DFT results

1. tetragonal CsBe4As3 [P4/mmm, tetragonal], +1.5% axial strain in the [001] direction: B3PW91 theoretical E_g^dir 1.840 eV
2. trigonal MgBe2Zn3Te6 [P3m1, trigonal]: r²SCAN+D3(BJ) theoretical E_g^dir 2.185 eV
3. monoclinic SbGa3Se4Te2 [Cm, monoclinic]: TASK theoretical E_g^dir 1.951 eV
4. trigonal NaCdInCl6 [P312, trigonal]: HSE06 theoretical E_g^dir 4.968 eV
5. tetragonal CaHfN2 [P4/nmm, tetragonal]: r2SCAN theoretical E_g^dir 2.231 eV
6. rhombohedral Al4C3: DD-RSH-CAM theoretical E_g^dir 3.050 eV
7. rhombohedral C4Cl3CoO4Ge [R3, rhombohedral], at a pressure of 1.5 GPa: r²SCAN+D3(BJ) theoretical E_g^dir 3.359 eV
8. tetragonal Ba2Al2O5 [P4/mmm, tetragonal]: HSE06 theoretical E_g^dir 2.688 eV, polycrystalline shear modulus in the Voigt-Reuss-Hill approximation 77.40 GPa, Hill-averaged Young's modulus 196.5 GPa, elastic stiffness c11 208.9 GPa, elastic stiffness c12 159.0 GPa, elastic stiffness c13 70.30 GPa
9. tetragonal Be2HgZn2Te5 [I-4m2, tetragonal]: r²SCAN0 theoretical E_g^dir 2.951 eV
10. beta-MoSi2 [P6_222, hexagonal], (10-10) in-plane biaxial strain of +1.6%, no out-of-plane cell relaxation: M06-SX theoretical E_g^dir 1.352 eV
11. C6H2B2Cl2Se4 [P-1], -2% biaxial strain in the (001) plane: rVV10 theoretical E_g^dir 2.615 eV
12. rhombohedral LiKPb2Cl6 [R3, rhombohedral], same cell size and shape as LiAgPb2Cl6: HSE06 theoretical E_g^dir 4.707 eV, 50th-percentile optical transition energy 7.807 eV
13. orthorhombic HfSe3 [Cmcm, orthorhombic], -1% (010) biaxial strain: HSE03 theoretical E_g^dir 0.992 eV
14. cubic ReSTe [F-43m, cubic]: SCAN0 theoretical E_g^dir 1.849 eV
15. triclinic C34H42N6NiS4 [P-1, triclinic], at a pressure of 3 GPa: HSE06+D3(BJ) (remark: doubtful: the cell isn't fully relaxed) theoretical E_g^dir 1.319 eV
16. AsSe [C2/c], at 3 GPa: HSE06+D3(BJ) theoretical E_g^dir 1.556 eV